First-principles data

When Y2Cu3As4 [P2_1/m] is calculated with r2SCAN+rVV10, the D_calc is 6.96 g/cm3, the formation energy with respect to competing phases is 80 meV atom⁻¹, the cohesive energy (E_coh) is 4.47 eV atom⁻¹ and the DOS(EF) is 0.12 per eV per atom.
When In2WO3 [R-3] is calculated with DFT (r2SCAN), the D_calc is 7.90 g/cm3, the formation energy with respect to competing phases is 92 meV atom⁻¹, the cohesive energy (E_coh) is 5.03 eV atom⁻¹ and the DOS(EF) is 0.14 per eV per atom.
We ran DFT (r2SCAN) on Ni3AlH [Pm-3m] and found that its D_calc is 7.41 g/cm3, its formation energy with respect to competing phases is -30 meV atom⁻¹, its cohesive energy (E_coh) is 4.38 eV atom⁻¹ and its DOS(EF) is 0.19 per eV per atom.
We ran r2SCAN+rVV10 on HfSn2O6 [Pbcn] and found that its D_calc is 7.94 g/cm3, its formation energy with respect to competing phases is 30 meV atom⁻¹ and its cohesive energy (E_coh) is 5.97 eV atom⁻¹.
We ran r2SCAN+rVV10 on Cu4(SO4)Te [P-1] and found that its D_calc is 6.16 g/cm3, its formation energy with respect to competing phases is 55 meV atom⁻¹, its cohesive energy (E_coh) is 4.07 eV atom⁻¹ and its DOS(EF) is 0.07 per eV per atom.
We ran r2SCAN+rVV10 on SrSbAs2 [C2/m] and found that its D_calc is 5.45 g/cm3, its formation energy with respect to competing phases is 8 meV atom⁻¹, its cohesive energy (E_coh) is 3.41 eV atom⁻¹ and its DOS(EF) is 0.06 per eV per atom.
When NiRh2Sb3 [P-6m2] is calculated with r2SCAN+rVV10, the D_calc is 8.61 g/cm3, the formation energy with respect to competing phases is 224 meV atom⁻¹, the cohesive energy (E_coh) is 4.38 eV atom⁻¹ and the DOS(EF) is 0.42 per eV per atom.
We ran DFT (r2SCAN) on AgBI4 [P-42c] and found that its D_calc is 4.52 g/cm3 and its cohesive energy (E_coh) is 2.51 eV atom⁻¹.
We ran r2SCAN+U on manganese(II) tetrafluoroborate (Mn(BF4)2) [Pnma] and found that its D_calc is 3.01 g/cm3 and its formation energy with respect to competing phases is -44 meV atom⁻¹.
When orthorhombic perovskite YGaO3 is calculated with DFT (r2SCAN), the D_calc is 6.25 g/cm3, the formation energy with respect to competing phases is 31 meV atom⁻¹ and the cohesive energy (E_coh) is 6.10 eV atom⁻¹.
When BiRu2O5 [P2_1/c] is calculated with r2SCAN+rVV10, the D_calc is 8.99 g/cm3, the formation energy with respect to competing phases is 51 meV atom⁻¹, the cohesive energy (E_coh) is 4.95 eV atom⁻¹ and the DOS(EF) is 0.39 per eV per atom.
We ran DFT (r2SCAN) on Fe6Ir7Ga [R-3] and found that its D_calc is 15.43 g/cm3, its formation energy with respect to competing phases is 0 meV atom⁻¹, its cohesive energy (E_coh) is 6.01 eV atom⁻¹ and its DOS(EF) is 0.26 per eV per atom.
We ran DFT (r2SCAN) on BaSr5As3 [P1] and found that its D_calc is 4.07 g/cm3, its formation energy with respect to competing phases is 24 meV atom⁻¹ and its cohesive energy (E_coh) is 3.29 eV atom⁻¹.
We ran r2SCAN+rVV10 on GeTa2Te6 [C2/c] and found that its D_calc is 6.81 g/cm3, its formation energy with respect to competing phases is 76 meV atom⁻¹ and its cohesive energy (E_coh) is 4.24 eV atom⁻¹.
When Sr2Al2O5 [P21/c] is calculated with DFT (r2SCAN), the D_calc is 4.18 g/cm3, the formation energy with respect to competing phases is 22 meV atom⁻¹ and the cohesive energy (E_coh) is 6.02 eV atom⁻¹.
We ran r2SCAN+rVV10 on ordered Sn0.5Si0.5O2 [Pnma] and found that its D_calc is 4.94 g/cm3, its formation energy with respect to competing phases is 117 meV atom⁻¹ and its cohesive energy (E_coh) is 5.67 eV atom⁻¹.
We ran DFT-PBEsol on Nb4MoAs4 [I4/m] and found that its D_calc is 7.89 g/cm3, its formation energy with respect to competing phases is 45 meV atom⁻¹ and its DOS(EF) is 0.40 per eV per atom.
We ran DFT (r2SCAN) on GaHfN2 [P3m1] and found that its D_calc is 9.53 g/cm3, its formation energy with respect to competing phases is 146 meV atom⁻¹, its cohesive energy (E_coh) is 5.86 eV atom⁻¹ and its DOS(EF) is 0.22 per eV per atom.
We ran DFT-PBEsol on rocksalt yttrium arsenide and found that its D_calc is 5.73 g/cm3, its formation energy with respect to competing phases is -245 meV atom⁻¹ and its DOS(EF) is 0.11 per eV per atom. In the lab, YAs (Fm-3m) shows a density of 5.59 g/cm³ (cubic).
We ran DFT (r2SCAN) on ZrCrGe2 [C2/c] (no spin) and found that its D_calc is 7.24 g/cm3, its cohesive energy (E_coh) is 4.53 eV atom⁻¹ and its DOS(EF) is 0.727 per eV per atom.
When BaAgZnO3 [Cm] is calculated with DFT (r2SCAN), the D_calc is 5.92 g/cm3, the formation energy with respect to competing phases is 86 meV atom⁻¹, the cohesive energy (E_coh) is 4.02 eV atom⁻¹ and the DOS(EF) is 0.16 per eV per atom.
We ran DFT (r2SCAN) on TiGe2N4 [P4122] and found that its D_calc is 5.77 g/cm3, its formation energy with respect to competing phases is 158 meV atom⁻¹ and its cohesive energy (E_coh) is 5.03 eV atom⁻¹.
When LaCuZrN2 [P2_1/m] is calculated with DFT (r2SCAN), the D_calc is 7.52 g/cm3, the formation energy with respect to competing phases is 55 meV atom⁻¹, the cohesive energy (E_coh) is 5.97 eV atom⁻¹ and the DOS(EF) is 0.26 per eV per atom.
When Sr2MoO5 [P4mm] is calculated with DFT (r2SCAN), the D_calc is 4.49 g/cm3, the formation energy with respect to competing phases is 157 meV atom⁻¹ and the cohesive energy (E_coh) is 5.61 eV atom⁻¹.